Computed values

Q: What does r²SCAN give for 99Ru Mössbauer spectroscopy of monoclinic Ca3RuC4 in C2/m, No. 12?
A: The isomer shift against Ru metal (Ru) is -0.11 mm/s, the quadrupole coupling (Ru) is -2.00 mm/s, the field gradient Vzz (Ru) is -25.9 ×10²¹ V/m² and the field gradient's asymmetry (Ru) is 0.38.

Q: What does r²SCAN give for 99Ru Mössbauer spectroscopy of tetragonal TaRu2Au in P4/mmm, No. 123?
A: The isomer shift against Ru metal (Ru) is -0.22 mm/s, the quadrupole coupling (Ru) is 0.29 mm/s, the field gradient Vzz (Ru) is 3.76 ×10²¹ V/m² and the field gradient's asymmetry (Ru) is 0.16.

Q: What does r²SCAN give for 99Ru Mössbauer spectroscopy of cubic TiRuIrGa in F-43m, No. 216?
A: The isomer shift against Ru metal (Ru) is -0.46 mm/s and the quadrupole coupling (Ru) is 0.00 mm/s.

Q: What does r²SCAN give for the 99Ru Mössbauer spectrum of RuRh5 in Cmmm?
A: The isomer shift against Ru metal (Ru) is -0.07 mm/s, the quadrupole coupling (Ru) is 0.03 mm/s, the field gradient Vzz (Ru) is 0.41 ×10²¹ V/m² and the field gradient's asymmetry (Ru) is 0.80.

Task: estimate the r²SCAN result for 99Ru Mössbauer spectroscopy of orthorhombic ScRuB2 in Pnma, No. 62.
Answer: isomer shift against Ru metal (Ru) -0.12 mm/s, quadrupole coupling (Ru) 0.46 mm/s, field gradient Vzz (Ru) 5.94 ×10²¹ V/m² and field gradient's asymmetry (Ru) 0.68

Task: estimate the r²SCAN result for 99Ru Mössbauer spectroscopy of monoclinic Y4RuZn in C2/c, No. 15.
Answer: isomer shift against Ru metal (Ru) 0.19 mm/s, quadrupole coupling (Ru) 1.02 mm/s, field gradient Vzz (Ru) 13.2 ×10²¹ V/m² and field gradient's asymmetry (Ru) 0.36

Q: What does r²SCAN give for the 99Ru Mössbauer spectrum of CeRuSi in P4/nmm?
A: The isomer shift against Ru metal (Ru) is -0.21 mm/s, the quadrupole coupling (Ru) is 0.33 mm/s, the field gradient Vzz (Ru) is 4.23 ×10²¹ V/m² and the field gradient's asymmetry (Ru) is 0.00.

Task: estimate the r²SCAN result for the 99Ru Mössbauer spectrum of Y2RuGa4Ge2 in I4/mmm.
Answer: isomer shift against Ru metal (Ru) -0.33 mm/s, quadrupole coupling (Ru) 0.07 mm/s, field gradient Vzz (Ru) 0.91 ×10²¹ V/m² and field gradient's asymmetry (Ru) 0.00

Q: What does r²SCAN give for 99Ru Mössbauer spectroscopy of tetragonal BaFeRuP2 in I-4m2, No. 119?
A: The isomer shift against Ru metal (Ru) is -0.29 mm/s, the quadrupole coupling (Ru) is 0.32 mm/s, the field gradient Vzz (Ru) is 4.11 ×10²¹ V/m² and the field gradient's asymmetry (Ru) is 0.00.

Q: What does r²SCAN give for 99Ru Mössbauer spectroscopy of tetragonal Mg2Ru2As in P4/mbm, No. 127?
A: The isomer shift against Ru metal (Ru) is -0.39 mm/s, the quadrupole coupling (Ru) is -0.14 mm/s, the field gradient Vzz (Ru) is -1.77 ×10²¹ V/m² and the field gradient's asymmetry (Ru) is 0.41.

Task: estimate the r²SCAN result for the 99Ru Mössbauer spectrum of MnRuRhGa in F-43m.
Answer: isomer shift against Ru metal (Ru) -0.45 mm/s, quadrupole coupling (Ru) -0.04 mm/s, field gradient Vzz (Ru) -0.55 ×10²¹ V/m² and field gradient's asymmetry (Ru) 0.00

Task: estimate the r²SCAN result for 99Ru Mössbauer spectroscopy of tetragonal Ru4AlSi3 in I4/mmm, No. 139.
Answer: isomer shift against Ru metal (Ru) -0.43 mm/s, quadrupole coupling (Ru) -0.09 mm/s, field gradient Vzz (Ru) -1.10 ×10²¹ V/m² and field gradient's asymmetry (Ru) 0.51

Q: What does r²SCAN give for the 99Ru Mössbauer spectrum of Ti4RuS8 in C2/m?
A: The isomer shift against Ru metal (Ru) is -0.61 mm/s, the quadrupole coupling (Ru) is 0.25 mm/s, the field gradient Vzz (Ru) is 3.29 ×10²¹ V/m² and the field gradient's asymmetry (Ru) is 0.46.

Task: estimate the r²SCAN result for the 99Ru Mössbauer spectrum of Sc3Ru in Pnma.
Answer: isomer shift against Ru metal (Ru) 0.37 mm/s, quadrupole coupling (Ru) 0.58 mm/s, field gradient Vzz (Ru) 7.50 ×10²¹ V/m² and field gradient's asymmetry (Ru) 0.36

Task: estimate the r²SCAN result for the 99Ru Mössbauer spectrum of MgRu4Sn3 in I4/mmm.
Answer: isomer shift against Ru metal (Ru) -0.72 mm/s, quadrupole coupling (Ru) 0.14 mm/s, field gradient Vzz (Ru) 1.76 ×10²¹ V/m² and field gradient's asymmetry (Ru) 0.64

Q: What does r²SCAN give for 99Ru Mössbauer spectroscopy of tetragonal TaFe2Ru in P4mm, No. 99?
A: The isomer shift against Ru metal (Ru) is -0.07 mm/s, the quadrupole coupling (Ru) is -0.21 mm/s, the field gradient Vzz (Ru) is -2.77 ×10²¹ V/m² and the field gradient's asymmetry (Ru) is 0.00.

Task: estimate the r²SCAN result for the 99Ru Mössbauer spectrum of Mn2CoRu in Imm2.
Answer: isomer shift against Ru metal (Ru) -0.05 mm/s, quadrupole coupling (Ru) -0.18 mm/s, field gradient Vzz (Ru) -2.30 ×10²¹ V/m² and field gradient's asymmetry (Ru) 0.58

Task: estimate the r²SCAN result for 99Ru Mössbauer spectroscopy of monoclinic AgRuSbO6 in C2/c, No. 15.
Answer: isomer shift against Ru metal (Ru) 0.08 mm/s, quadrupole coupling (Ru) 0.20 mm/s, field gradient Vzz (Ru) 2.57 ×10²¹ V/m² and field gradient's asymmetry (Ru) 0.63

Q: What does r²SCAN give for 99Ru Mössbauer spectroscopy of tetragonal DyRu2Si2 in I4/mmm, No. 139?
A: The isomer shift against Ru metal (Ru) is -0.28 mm/s, the quadrupole coupling (Ru) is 0.48 mm/s, the field gradient Vzz (Ru) is 6.14 ×10²¹ V/m² and the field gradient's asymmetry (Ru) is 0.00.

Q: What does r²SCAN give for the 99Ru Mössbauer spectrum of FeRuO4 in I41md?
A: The isomer shift against Ru metal (Ru) is 0.02 mm/s, the quadrupole coupling (Ru) is -0.27 mm/s, the field gradient Vzz (Ru) is -3.43 ×10²¹ V/m² and the field gradient's asymmetry (Ru) is 0.29.

Q: What does r²SCAN give for 99Ru Mössbauer spectroscopy of cubic MgRu2Sb in Fm-3m, No. 225?
A: The isomer shift against Ru metal (Ru) is -0.71 mm/s and the quadrupole coupling (Ru) is 0.00 mm/s.

Task: estimate the r²SCAN result for 99Ru Mössbauer spectroscopy of tetragonal Ru2GaSn in P4/mmm, No. 123.
Answer: isomer shift against Ru metal (Ru) -0.71 mm/s, quadrupole coupling (Ru) -0.06 mm/s, field gradient Vzz (Ru) -0.75 ×10²¹ V/m² and field gradient's asymmetry (Ru) 0.57

Q: What does r²SCAN give for 99Ru Mössbauer spectroscopy of tetragonal CrRuO4 in I41md, No. 109?
A: The isomer shift against Ru metal (Ru) is -0.06 mm/s, the quadrupole coupling (Ru) is 0.24 mm/s, the field gradient Vzz (Ru) is 3.06 ×10²¹ V/m² and the field gradient's asymmetry (Ru) is 0.23.

Q: What does r²SCAN give for the 99Ru Mössbauer spectrum of Rb2RuO2F4 in C2/m?
A: The isomer shift against Ru metal (Ru) is 0.13 mm/s, the quadrupole coupling (Ru) is -1.04 mm/s, the field gradient Vzz (Ru) is -13.4 ×10²¹ V/m² and the field gradient's asymmetry (Ru) is 0.07.

Q: What does r²SCAN give for 99Ru Mössbauer spectroscopy of rhombohedral La2Ru2Zn15 in R-3m, No. 166?
A: The isomer shift against Ru metal (Ru) is -0.51 mm/s, the quadrupole coupling (Ru) is 0.34 mm/s, the field gradient Vzz (Ru) is 4.38 ×10²¹ V/m² and the field gradient's asymmetry (Ru) is 0.00.

Q: What does r²SCAN give for 99Ru Mössbauer spectroscopy of tetragonal LaScRuSi2 in I-4m2, No. 119?
A: The isomer shift against Ru metal (Ru) is -0.36 mm/s, the quadrupole coupling (Ru) is -0.15 mm/s, the field gradient Vzz (Ru) is -1.92 ×10²¹ V/m² and the field gradient's asymmetry (Ru) is 0.00.

Task: estimate the r²SCAN result for 99Ru Mössbauer spectroscopy of orthorhombic SmRu2CP in Cmcm, No. 63.
Answer: isomer shift against Ru metal (Ru) -0.27 mm/s, quadrupole coupling (Ru) 0.38 mm/s, field gradient Vzz (Ru) 4.92 ×10²¹ V/m² and field gradient's asymmetry (Ru) 0.85

Task: estimate the r²SCAN result for 99Ru Mössbauer spectroscopy of cubic LaRuSn3 in Pm-3n, No. 223.
Answer: isomer shift against Ru metal (Ru) -0.61 mm/s, quadrupole coupling (Ru) 0.53 mm/s, field gradient Vzz (Ru) 6.83 ×10²¹ V/m² and field gradient's asymmetry (Ru) 0.00

Q: What does r²SCAN give for 99Ru Mössbauer spectroscopy of cubic La2RuCu in Fm-3m, No. 225?
A: The isomer shift against Ru metal (Ru) is 0.13 mm/s and the quadrupole coupling (Ru) is 0.00 mm/s.

Q: What does r²SCAN give for 99Ru Mössbauer spectroscopy of orthorhombic La7Ru2Ag2 in Cmmm, No. 65?
A: The isomer shift against Ru metal (Ru) is 0.34 mm/s, the quadrupole coupling (Ru) is -0.62 mm/s, the field gradient Vzz (Ru) is -8.05 ×10²¹ V/m² and the field gradient's asymmetry (Ru) is 0.42.

Q: What does r²SCAN give for 99Ru Mössbauer spectroscopy of cubic NbV2Ru in Fm-3m, No. 225?
A: The isomer shift against Ru metal (Ru) is 0.19 mm/s and the quadrupole coupling (Ru) is 0.00 mm/s.

Q: What does r²SCAN give for 99Ru Mössbauer spectroscopy of tetragonal La2RuAu3Al4 in P-4m2, No. 115?
A: The isomer shift against Ru metal (Ru) is -0.40 mm/s, the quadrupole coupling (Ru) is -0.08 mm/s, the field gradient Vzz (Ru) is -0.99 ×10²¹ V/m² and the field gradient's asymmetry (Ru) is 0.00.